a cubic ZrO2 (110)/cubic BaO (100) heterostructure was studied in r2SCAN+rVV10 with HSE06 band edges, where its valence band offset of ZrO2 with respect to BaO equals -0.557 eV and its conduction band offset of ZrO2 with respect to BaO equals 1.21 eV.

tetragonal Ba2ZnN2 (101) with a fluorite-type PtIn2 (111) overlayer, coincidence cell 2 was studied in r2SCAN+rVV10 with HSE06 band edges (remark: this method failed a lab check: a barrier's change between two metals on one substrate), where its n-type Schottky barrier equals 0.112 eV and its p-type Schottky barrier equals 1.07 eV.

ordered PbTe0.5Se0.5 (R-3m) was studied in r2SCAN+rVV10, where its formation energy per atom equals -0.57 eV/atom.

TiAl3-type NbGa3 (112) on a trigonal CaMg2As2 (0001) substrate was studied in r2SCAN+rVV10 (remark: this method failed a lab check: work of separation), where its work of separation W_sep equals 1.18 J m⁻².

Mg3Hf on amorphous ZrO2 was studied in r2SCAN (remark: a learned potential made the glass; this method failed a lab check: effective work function on HfO₂), where its effective work function equals 3.47 eV.

the In0.3125Ga0.6875As0.25Sb0.75/GaAs0.3125Sb0.6875 heterojunction (substrate: GaAs0.3125Sb0.6875(001)) was studied in HSE06 + spin-orbit coupling, where its conduction band offset of GaAs0.3125Sb0.6875 with respect to In0.3125Ga0.6875As0.25Sb0.75 equals 0.0681 eV, its valence band offset of In0.3125Ga0.6875As0.25Sb0.75 with respect to GaAs0.3125Sb0.6875 equals 0.169 eV, its calculated band gap Eg of In0.3125Ga0.6875As0.25Sb0.75 equals 0.368 eV and its calculated band gap Eg of GaAs0.3125Sb0.6875 equals 0.605 eV.

Within r2SCAN+rVV10 with HSE06 band edges, 1L-α-In2Se3 (tetrahedral In down)/In (101) (remark: this method failed a lab check: a barrier's change between two contacts, against spectra) is found to have an n-type Schottky barrier of 0.180 eV and a p-type Schottky barrier of 1.36 eV.

matlockite-type BaHCl (001) on a tetragonal SnO2 (100) substrate was studied in r2SCAN+rVV10, where its work of separation W_sep equals 0.389 J m⁻², its d_min (film–substrate) equals 2.67 Å and its interface dipole equals -0.693 eV.

Within r2SCAN+rVV10 with HSE06 band edges, rhombohedral MoS2 (0001) with a cubic ScAs (100) overlayer (remark: this method failed a lab check: a barrier's change between two metals on one substrate) is found to have an n-type Schottky barrier of 0.309 eV and a p-type Schottky barrier of 1.10 eV.

Within r2SCAN+rVV10, Pd(001) on MgO(110) (rock salt structure) (remark: this method failed a lab check: a work of adhesion's change between two substrates) is found to have a work of separation W_sep of 1.89 J m⁻², a work of adhesion Wad (at most 2γ_metal) of 1.89 J m⁻² and a contact angle of 95.6 °. Experiment gives Pd on MgO a work of adhesion of 1.11 J/m² ((100) face, solid metal particles, ultrahigh vacuum, HRTEM particle shape).

a MgPSe3/MoSeS heterobilayer was studied in r2SCAN+rVV10 with HSE06 band edges (remark: this method failed a lab check: barrier for holes), where its valence band offset of MoSeS with respect to MgPSe3 equals 0.316 eV.

Within r2SCAN+rVV10, cubic PrB6 (111) on a hexagonal MoN (11-20) substrate is found to have a work of separation W_sep of 2.75 J m⁻², a d_min (film–substrate) of 1.52 Å and a work function of PrB6 minus that of MoN of 0.00853 eV.

Within r2SCAN+rVV10 with HSE06 band edges, P3121 IrGe4(10-11) on Fm-3m SrSe(100) (remark: this method failed a lab check: a barrier's change between two metals on one substrate) is found to have an n-type Schottky barrier of 1.36 eV and a p-type Schottky barrier of 1.58 eV.

Within r2SCAN+rVV10 with HSE06 band edges, Fddd TiSi2(111) on P4/nmm TmOI(001) (remark: this method failed a lab check: a barrier's change between two metals on one substrate; 4f levels left out) is found to have an n-type Schottky barrier of 1.84 eV and a p-type Schottky barrier of 2.17 eV.

Within r2SCAN+rVV10, chalcopyrite MgGeAs2 (001) on an orthorhombic YCuS2 (100) substrate is found to have a work of separation W_sep of 0.880 J m⁻², a d_min (film–substrate) of 2.42 Å and an interface dipole of -0.159 eV.

an anticotunnite Cs2S (100)/tetragonal ZnSiAs2 (100) heterostructure was studied in r2SCAN+rVV10 with HSE06 band edges, where its valence band offset of Cs2S with respect to ZnSiAs2 equals 0.820 eV and its conduction band offset of Cs2S with respect to ZnSiAs2 equals 2.34 eV.

Within r2SCAN, the ErAs/InP (100) interface is found to have an interfacial energy of -0.0398 J m⁻².

cubic SrO (100) with a fcc Cu (110) overlayer, coincidence cell 2 was studied in r2SCAN+rVV10 with HSE06 band edges (remark: this method failed a lab check: a barrier's change between two metals on one substrate), where its n-type Schottky barrier equals 1.45 eV and its p-type Schottky barrier equals 3.32 eV.

Within r2SCAN, AlW (P4/nmm) is found to have a K0 of 200 GPa.

Within r2SCAN+rVV10 with HSE06 band edges, I4/mmm Rb2HgO2(101) on Pnma YF3(111) is found to have a valence band offset of Rb2HgO2 with respect to YF3 of 4.96 eV and a conduction band offset of Rb2HgO2 with respect to YF3 of -1.96 eV.

the Si0.15625Ge0.84375/Si0.625Ge0.375 heterojunction (substrate: Si(001)) was studied in HSE06 + spin-orbit coupling, where its conduction band offset of Si0.625Ge0.375 with respect to Si0.15625Ge0.84375 equals -0.190 eV, its valence band offset of Si0.15625Ge0.84375 with respect to Si0.625Ge0.375 equals 0.495 eV, its calculated band gap Eg of Si0.15625Ge0.84375 equals 0.552 eV and its calculated band gap Eg of Si0.625Ge0.375 equals 0.856 eV.

the In0.0625Al0.875Ga0.0625N/Al0.3125Ga0.6875N heterojunction (substrate: AlN(10−10)) was studied in HSE06 + spin-orbit coupling (remark: this method failed a lab check: barrier for holes), where its valence band offset of In0.0625Al0.875Ga0.0625N with respect to Al0.3125Ga0.6875N equals -0.437 eV.

cubic AlAs (110) on a cubic Ge (110) substrate was studied in r2SCAN+rVV10, where its work of separation W_sep equals 2.11 J m⁻², its d_min (film–substrate) equals 2.47 Å and its interface dipole equals -0.288 eV.

BaSn0.5Ge0.5O3/LaScO3 on BaSn0.5Ge0.5O3(001) was studied in a dielectric-dependent hybrid + spin-orbit coupling (remark: this method failed a lab check: barrier for electrons), where its conduction band offset of LaScO3 with respect to BaSn0.5Ge0.5O3 equals 4.44 eV.

Within r2SCAN+rVV10, cubic PbTe (100) on a tetragonal Ba2OTe (001) substrate is found to have a work of separation W_sep of 0.411 J m⁻², a d_min (film–substrate) of 3.34 Å and an interface dipole of 0.820 eV.

hexagonal GaN (11-20) on a cubic ZnSe (110) substrate was studied in r2SCAN+rVV10, where its work of separation W_sep equals 0.869 J m⁻², its d_min (film–substrate) equals 1.96 Å and its interface dipole equals -0.307 eV.

Within HSE06 + spin-orbit coupling, the In0.0625Ga0.9375As0.9375P0.0625/Al0.6875Ga0.3125As heterojunction (substrate: In0.0625Al0.9375As(001)) is found to have a conduction band offset of Al0.6875Ga0.3125As with respect to In0.0625Ga0.9375As0.9375P0.0625 of 0.360 eV, a valence band offset of In0.0625Ga0.9375As0.9375P0.0625 with respect to Al0.6875Ga0.3125As of 0.380 eV, a calculated band gap Eg of In0.0625Ga0.9375As0.9375P0.0625 of 1.18 eV and a calculated band gap Eg of Al0.6875Ga0.3125As of 1.92 eV.

Within r2SCAN, harmonic, Cd8Pd4Li (I4/mmm) (element: Li) is found to have a lowest Γ-point optical phonon frequency (r2SCAN, negative if imaginary) of -83 1/cm, a highest optical phonon frequency at the Gamma point calculated with r2SCAN without LO/TO splitting of 225 1/cm, an ω_min at cell-doubling q-points (r2SCAN, negative if imaginary) of -82 1/cm, a r²SCAN minimum phonon frequency (negative if imaginary, otherwise set to 0) of -83 1/cm and a maximum phonon frequency (r2SCAN) of 225 1/cm.

Within r2SCAN+rVV10, CaF2-type NiSi2 (110) on a bixbyite Dy2O3 (110) substrate (remark: this method failed a lab check: work of separation) is found to have a work of separation W_sep of 1.44 J m⁻².

R3m MoS2(0001) on Ibam SiS2(100) was studied in r2SCAN+rVV10, where its work of separation W_sep equals 0.155 J m⁻², its d_min (film–substrate) equals 3.49 Å and its interface dipole equals 0.119 eV.

Within r2SCAN+rVV10, hexagonal YSi2 (10-10) on an antifluorite K2Te (110) substrate (remark: this method failed a lab check: work of separation) is found to have a work of separation W_sep of 0.465 J m⁻².

Within r2SCAN+rVV10, rhombohedral CaSnF6 (01-12) on a cubic CoCr2O4 (111) substrate is found to have a work of separation W_sep of 0.744 J m⁻², a d_min (film–substrate) of 2.09 Å and an interface dipole of -1.74 eV.